Computed values

Q: What does LAK + Boltzmann transport with a constant mean free path give for A15 Mo3Al (relaxed using the r2SCAN functional) (remark: not checked against measurements)?
A: The transverse Lorentz-force magnetoresistance Δρ/ρ (mean over three axes, B × MFP = 100 T nm) is 1.7 %, the transverse Lorentz-force magnetoresistance Δρ/ρ (mean over three axes, B × MFP = 1000 T nm) is 34 %, the longitudinal Lorentz-force magnetoresistance Δρ/ρ_0 (three-axis mean, B × mean free path = 100 T nm) is 0.47 % and the longitudinal Lorentz-force magnetoresistance Δρ/ρ_0 (three-axis mean, B × mean free path = 1000 T nm) is 3.7 %.

Task: estimate the PBE0-D3(BJ)//ωB97X-D3(BJ) result for the gas-phase reaction MoH2Cp2 + cyclo[OSiH2OSiH2] → MoH(OSiH2OSiH3)Cp2 (second reactant: a molecular model of a siloxane ring of two Si; surface modeled: silica) (remark: not checked against measurements).
Answer: molar reaction enthalpy Δ_rH at T = 298 K -24.5 kJ mol⁻¹

Task: estimate the LAK + Landauer transport result for the Ti-decorated (10-13)[1-210] symmetric tilt grain boundary in hcp Ru (Ru-site substitution, solute areal density 1.5 nm⁻²) (remark: the same calculation in r2SCAN missed its lab check on pure metals' clean boundaries; may not be converged).
Answer: excess specific resistance relative to the clean boundary 0.076 fΩ m², area-normalized resistance 0.394 fΩ m², mean reflection coefficient for electrons 41.1 % and Landauer conductance divided by cross-sectional area 1.043 ×10¹⁵ S/m²

Q: What does r²SCAN+rVV10 give for the reaction O-H* + HfCl4 → O-HfCl3* + HCl at a full inhibitor layer of ethanol (bound by EtOH + OH* → C2H5O* + H2O; 5.9 per nm²) on amorphous HfO2 surface with an OH density of 6.7 nm⁻² (surface cell area 1.19 nm²) (remark: not checked against measurements; one patch of a glass that a learned potential made)?
A: The apparent barrier (transition state vs. separated reactants) is 0.78 eV, the barrier height measured from the adsorbed state is 1.33 eV, the shift of the transition-state energy by the inhibitor, inhibited less uninhibited surface, each at its best site is 2.42 eV, the adsorbed-product state energy with respect to the isolated reactants is -0.65 eV and the energy of the separated products relative to the separated reactants is 0.03 eV.

Q: What does ωB97M-V//ωB97X-D3(BJ) give for gaseous HfI3 (name: hafnium triiodide) (remark: not checked against measurements; a ground state's spin is unsure; spin-contaminated)?
A: The adiabatic EA is 1.52 eV.

Q: What does r²SCAN+rVV10//rev-vdW-DF2 give for solid Rh(C5Me5)(cod) (hypothetical molecular crystal built by substitution into the Co analogue's structure, P21/c, 4 f.u. per primitive cell) (remark: the same calculation in rev-vdW-DF2 missed its lab check on differences between like compounds)?
A: The ΔE_sub (static, no vibrations) is 117.0 kJ mol⁻¹ and the molar enthalpy of sublimation at T = 298 K is 111.9 kJ mol⁻¹.

Q: What does harmonic transition-state theory on rev-vdW-DF2 give for the reaction Ti(N(CH3)2)4* → Ti(N(CH3)2)3* + N(CH3)2* on Al-terminated γ-TiAl(110) (remark: this method missed its lab check on barriers)?
A: The log₁₀ of the forward rate constant k_f (s⁻¹) at 200 °C is 11.2, the log₁₀ of the forward rate constant k_f (s⁻¹) at 300 °C is 11.3, the log₁₀ of the forward rate constant k_f (s⁻¹) at 400 °C is 11.4, the log10 of the reverse rate constant in s⁻¹ at 300 °C, per site at unit coverages is 0.1 and the log10 of the reaction probability per incident gas molecule at 300 °C is 0.0.

Q: What does RPBE ΔSCF on r²SCAN+rVV10 geometries give for a Cl atom (bonded to Al of the surface; Cl-surface Al 2.18 Å) of the adsorbed product of the step MoO2Cl* → MoO2* + Cl* (earlier: MoO2Cl2 dissociates at its bond to Cl) on bare Al(111) (coverage 0.91 per nm²) (remark: not checked against measurements; the product may have lower forms)?
A: The Cl 2p3/2 core-level shift (CLS) from Cl bound to Mo in gas-phase MoO2Cl2 after conversion to the vacuum scale by adding the adsorbate-free surface's work function is -4.35 eV.

Task: estimate the r²SCAN+rVV10 result for the reaction Si-CH3 + H2O → Si-OH + CH4 of one molecule with one Si-CH3 bond in carbon-doped oxide (SiCOH) with two CH3 for every three Si (amorphous Si27C18O45H54 model) (for one representative 1.84 Å Si–C bond, attacked Si coordinated by 3 O and 1 C, leaving C by 3 H and 1 Si, at 110°, 111° and 111° to the breaking bond) (remark: barely checked against measurements; the glass is a bond-switching model; probably about 0.2 eV too low, to judge by coupled cluster on molecules).
Answer: ΔE‡ (relative to the separated gas molecule and glass) 1.69 eV and activation barrier ΔE‡ referenced to the molecule's most stable precursor state at the bond 2.09 eV

Task: estimate the r²SCAN + T-matrix and Boltzmann transport result for Au on C's site in 4H-SiC (space group P63mc) (4H polytype, hexagonal (h) C site, charge +1, no free-carrier scattering, 1e20 defects/cm³, 300 K, relaxation-time approximation) (remark: this method missed its lab check on dopants that give free carriers; the defect's scattering is probably a little low).
Answer: frequency below which phonons contribute 50% of κ_L 6.8 THz and phonon mean-free-path threshold below which 50% of heat conduction occurs 56 nm

Task: estimate the LAK on r²SCAN geometries result for an O atom (bonded to 2 In and 1 Ga; 3.63 Å from the defect) at an O vacancy (charge +2; the missing O was bonded to 2 In and 1 Zn; nearest metals In at 2.5 Å, Zn at 2.6 Å, In at 2.7 Å, Ga at 3.3 Å and Ga at 3.6 Å) in a-InGaZnO4 at a low density of 4.75 g/cm³ (remark: such values missed their lab check; a learned potential made the glass; the structure isn't a minimum in HSE06; includes a lasting rearrangement of the glass).
Answer: electric quadrupole coupling constant C_Q of the O-17 nucleus -5.43 MHz

Task: estimate the scalar-relativistic LDA result for a single gas-phase pair of neutral Y and Nb atoms (state: lowest found, energy reference: free atoms) (remark: not checked against measurements).
Answer: E_int at R = 0.8 Å 486.7 eV, E_int at R = 0.9 Å 305.6 eV, E_int at R = 1 Å 192.7 eV, E_int at R = 1.1 Å 121.0 eV, E_int at R = 1.2 Å 76.27 eV and E_int at R = 1.3 Å 47.35 eV

Q: What does RPBE on r²SCAN geometries give for dissolved Li in CoSi2 (space group Fm-3m) (rich limits set by the pure elements or spontaneous vacancies, ignoring other compounds) (remark: the same calculation in r2SCAN missed its lab check; this route is in doubt)?
A: The Co-rich equilibrium activation enthalpy of diffusion via V_Si, with its most stable site as the zero of energy is 3.53 eV and the equilibrium activation energy Q for diffusion via Si vacancies in the Si-rich limit, measured from its lowest-energy site is 4.76 eV.

Q: What does DFT (r2SCAN) give for the O-site F dopant in amorphous InGaZnO (In/Ga/Zn = 3/1/2) (at an O site with original In–O bond lengths of 2.09, 2.10 and 2.15 Å, E_F at the CBM, referenced to ½F2 and ½O2) (remark: a learned potential made the glass; not checked against measurements; one site in one model)?
A: The formation energy in charge state +1 is -1.22 eV.

Task: estimate the ωB97M-V//r²SCAN+rVV10 result for the reaction N-H* + SiH3(NSi2H6) → N-SiH2(NSi2H6)* + H2 (first ligand exchange) on β-Si3N4(0001) surface with 6.0 NH2/nm² and 6.0 NH/nm² (1.50 nm² supercell) (remark: r2SCAN+rVV10 missed its lab check on barriers).
Answer: ΔE‡ (from the adsorbed state) 1.46 eV, apparent activation energy (TS relative to the separated reactants) 0.91 eV and E_b,rev referenced to the adsorbed products 1.64 eV

Task: estimate the ωB97X-D3(BJ) result for gaseous c-C4F8O⁻ (doublet, much stretched, anion of: octafluorotetrahydrofuran).
Answer: zero-point vibrational energy 1.341 eV

Task: estimate the hybrid DFT (HSE06) result for the Va_Si–Se_Si complex in diamond cubic Si (net spin moment: 2 μB for charge 0, 1 μB for charge -1) (remark: the spin is unsure; such energies were too low in their lab check).
Answer: E_opt (vertical), electron photoionization to the conduction band from charge -1 0.31 eV and vertical optical emission energy, defect to valence band, charge -1 before capture 0.82 eV

Task: estimate the DD-PBE0 on HSE06 geometries result for the C_O–C_O complex in alpha-quartz SiO2 (charge +1, spin 1/2, about C1 symmetry, nucleus: Si with 2 O at 1.57 Å and 2 C at 1.82 to 1.87 Å, 1.87 Å from the atom with the most spin) (remark: this charge is never the stable one; the isotropic part lacks core polarization).
Answer: Fermi-contact hyperfine coupling a for silicon-29 23.6 MHz and ²⁹Si anisotropic hyperfine parameter b (with A∥ = a + 2b) -36.3 MHz

Q: What does ωB97M-V//ωB97X-D3(BJ) give for gaseous W(C2Me2)(CO)4 (name: (2-butyne)tetracarbonyltungsten)?
A: The weight of W-centered 5d orbitals in the vertical-ionization hole orbital is 46 %, the weight of C-centered 2p orbitals in the vertical-ionization hole orbital is 25 %, the weight of O-centered 2p orbitals in the vertical-ionization hole orbital is 21 %, the fraction of the orbital vacated by vertical ionization not spanned by the occupied free-atom shells is 4 % and the hole-orbital RMS radius (vertical ionisation) is 2.0 Å.

Task: estimate the r²SCAN+rVV10 result for the reaction Hf(MeCp)2Me(OMe) → Hf(MeCp)2(OMe)* + Me* (Hf(MeCp)2Me(OMe) = methoxo(methyl)bis(methylcyclopentadienyl)hafnium) at a full inhibitor layer of pyridine (bound by pyridine → C5H4N* + ½ H2; 4.7 per nm²), less one molecule per cell, on bare Cu(111) (1.48 nm² cell) (remark: not checked against measurements; a product has no bond to the surface, and might desorb).
Answer: adsorbed-product state energy with respect to the isolated reactants 0.28 eV

Task: estimate the optB88-vdW//r²SCAN+rVV10 result for tetrakis(dimethylamido)hafnium adsorbed on a full inhibitor layer of 3-hexyne (bound by hexyne → C6H9* + ½ H2; 3.4 per nm²), less one molecule per cell, on clean Co(0001) surface (surface cell area 1.47 nm²) (remark: not checked against measurements).
Answer: molecular ΔE_ads (negative for binding) -1.04 eV

Task: estimate the PBEsol + dilute-defect thermodynamics with r²SCAN vibrations result for Va_Al in tetragonal Ru2Al3 (space group #139) (site with mult. 2, site symm. 4/mmm) (remark: the same calculation in r2SCAN missed its lab check on diffusion in compounds; uses lower magnetic states in which it wasn't relaxed).
Answer: base-10 logarithm of the equilibrium number of defects per lattice site at 400 °C in the stoichiometric compound -26.9, base-10 logarithm of the equilibrium number of defects per lattice site at 400 °C in off-stoichiometric material with 0.2 at.% excess aluminum -31.5 and base-10 logarithm of the equilibrium number of defects per lattice site at 400 °C in off-stoichiometric material with 0.2 at.% excess ruthenium -22.4

Task: estimate the rev-vdW-DF2//r²SCAN+rVV10 result for the reaction Cl(g) → Cl(surface) on bare Mo(100) following chlorine adsorption, 7.6 × 10¹⁴ cm⁻² Cl added (0.79 nm² supercell) (remark: r2SCAN+rVV10 missed its lab check; r2SCAN+rVV10's magnetism here may be an artefact).
Answer: average ΔE of reaction over the coverage range from zero to the present coverage -4.44 eV

Q: What does r²SCAN+rVV10 give for BuOH adsorbed on bare Cu2O(111) (undissociated, 0.81 molecules/nm²)?
A: The shortest interfacial O-Cu bond, adsorbate O to substrate Cu is 1.92 Å, the shortest H···acceptor distance in an O-H···O hydrogen bond from the adsorbate is 1.87 Å, the maximum change in C–O bond length upon adsorption is 0.030 Å and the maximum change in O–H bond length upon adsorption is 0.025 Å.

Q: What does PBEsol + Boltzmann transport with a constant relaxation time give for hexagonal Zr3Al3C5 (space group #194) (relaxed using the r2SCAN functional) (remark: the same calculation in r2SCAN missed its lab check on Hall coefficients for a constant mean free path; so anisotropic that a polycrystal's value can lie far from the mean; numerically unsure, as it hardly conducts in one direction)?
A: The low-field Hall coefficient R_0 for H ∥ a at T = 295 K is -6.53 ×10⁻¹⁰ m³/C, the R_H (ordinary, B → 0, B ∥ c, T = 295 K, negative if electron-like) is -5.14 ×10⁻¹⁰ m³/C and the direction-averaged ordinary low-field Hall coefficient R_H at 295 K (negative for electrons) is -6.06 ×10⁻¹⁰ m³/C.

Q: What does B2GP-PLYP-D3(BJ)//ωB97X-D3(BJ) give for the gas-phase dissociative ionization e⁻ + GaMe2Br → GaMe2 + Br⁺ + 2 e⁻ (remark: not checked against measurements)?
A: The thermochemical onset at 0 K is 15.80 eV.

Task: estimate the r²SCAN+rVV10 result for Si_In in cubic InAs (space group #216).
Answer: Bader charge on Si for defect charge state q = +1 1.06 e

Q: What does DFT (r2SCAN) give for S replacing Ru at the coincidence interface between RuAl(110) and Ti(0001) (1 solute per 1.26 nm², 10:18 surface unit cell match, twist angle 5.3°, Ti strain -2.2% and -4.2%) (remark: this method missed its lab check; an idealized interface, with no sites tried inside the Ti; the conductor would break within itself first)?
A: The change in Griffith work of interfacial separation per solute atom (Rice-Wang, negative if embrittling), solute on the RuAl fracture surface is -1.64 eV and the change in work of separation per unit area, solute on the RuAl fracture surface is -0.21 J m⁻².

Q: What does RPBE//rev-vdW-DF2 give for the reaction Al(C2H5)3Cl* + ScCp2* → Sc(C2H5)Cp2* + Al(C2H5)2Cl* on Al/Sc-terminated Al3Sc(111) (remark: close to its periodic image, so may depend on the cell's size; only an estimate, as no saddle converged)?
A: The activation energy relative to the separately adsorbed reactants is 1.11 eV.

Task: estimate the r²SCAN+rVV10 result for the reaction H* + H* → H2(g) (recombinative desorption) at two bonded surface atoms (Al-H and N-H) on otherwise clean GaN(10-10) (1.32 nm² cell).
Answer: d(H–H) at the TS (bond formed) 0.94 Å, TS bond length of the Al–H bond that is cleaved 1.82 Å, TS bond length of the N–H bond that is cleaved 1.56 Å and ν_i(TS), lower bound 969 cm-1

Q: What does PBE0-D3(BJ) give for gaseous [TaMe5]2?
A: The shortest Ta-C distance, centre to ligand is 2.135 Å, the longest center-to-ligand Ta-C distance is 2.163 Å, the IAO partial charge of the central Ta atom is 1.58 e, the q_Bader(Ta), central atom is 2.37 e and the interatomic distance between the two central atoms is 5.642 Å.

Task: estimate the harmonic transition-state theory on RPBE//rev-vdW-DF2 result for the reaction TiF3* → TiF2* + F* on Si-terminated C49-TiSi2(021) (axes a < c < b) (remark: the surface itself rearranges).
Answer: log₁₀ of the forward rate constant k_f (s⁻¹) at 200 °C 6.6, log₁₀ of the forward rate constant k_f (s⁻¹) at 300 °C 7.7, log₁₀ of the forward rate constant k_f (s⁻¹) at 400 °C 8.5 and log10 of the reverse rate constant in s⁻¹ at 300 °C, per site at unit coverages 8.4